When monoclinic SSc3SeTe in C2/c is calculated with MS0, the average DOS within approximately ±0.4 eV of the Fermi level is 0.524 states/eV per atom.
We ran DFT-LDA on the neutral point defect Sc(In) in trigonal In2Pd2Sc in P-3m1 (30-atom cell, from the pure elements) (remark: doubtful: it includes the strain energy of another functional's geometry) and found that its formation enthalpy is -0.27 eV.
We ran r2SCAN meta-GGA on orthorhombic Al2LaPt3 in Cmcm and found that its cell parameter a is 10.24 Å, its unit cell dimension b is 8.172 Å and its lattice parameter c is 5.415 Å.
We ran DFT (PBEsol) on a (001) film of HfSiTa (about 7 Å thick (on the ordered crystal's own axes), with Nb for the outermost Hf) and found that its average DOS within approximately ±0.2 eV of the Fermi level is 0.574 states/eV per atom.